{"formula": "Zr₅Sn₃ intermetallic", "sg": "#193", "case": "Al substitutional on Sn (Al_Sn), 1 in 12", "xc": "HSE06 hybrid DFT", "remark": "doubtful: it includes the strain energy of another functional's geometry", "substitution energy E_sub [eV]": 0.48}
{"formula": "W3MoS3Te5", "sg": "P1", "case": "P substituting for S (site 3 of 3), 1 in 6", "xc": "PET-OMat-S (machine-learned potential)", "remark": "doubtful: it includes the strain energy of another functional's geometry", "substitution energy E_sub [eV]": 1.17}
{"formula": "bcc Fe", "case": "substitutional Ge dopant (Ge_Fe), 1 in 32", "xc": "MACE-MPA-0 (machine-learned potential)", "substitution energy E_sub [eV]": -0.52}
{"formula": "ordered Cd₀.₇₅Zn₀.₂₅Te", "sg": "#6", "case": "Bi substitutional on Cd (Bi_Cd) (site 1 of 3), 1 in 12", "xc": "DFT (PBEsol)", "remark": "doubtful", "substitution energy E_sub [eV]": 1.90}
{"formula": "A15 Mo3Al", "sg": "Pm-3n", "case": "Pb substituting for Al, 1 in 8", "xc": "DFT-LDA", "remark": "doubtful: it includes the strain energy of another functional's geometry", "substitution energy E_sub [eV]": 2.58}
{"formula": "niobium oxide Nb₄O₅", "sg": "#137", "case": "Fe substitutional on Nb (Fe_Nb), 1 in 16", "xc": "r2SCAN meta-GGA", "remark": "doubtful: the cells may be in different spin or electronic states, so their differences needn't come from the stated change", "substitution energy E_sub [eV]": 2.41}
{"formula": "BaSb₂B₂O₇", "sg": "#155", "case": "Hg substitutional on B (Hg_B), 1 in 6", "xc": "HSE06 hybrid DFT", "substitution energy E_sub [eV]": 7.70}
{"formula": "β-LaYbS₃", "case": "Ca substitutional on La (Ca_La), 1 in 6", "xc": "HSE06 hybrid DFT", "remark": "doubtful: it includes the strain energy of another functional's geometry", "substitution energy E_sub [eV]": 1.33}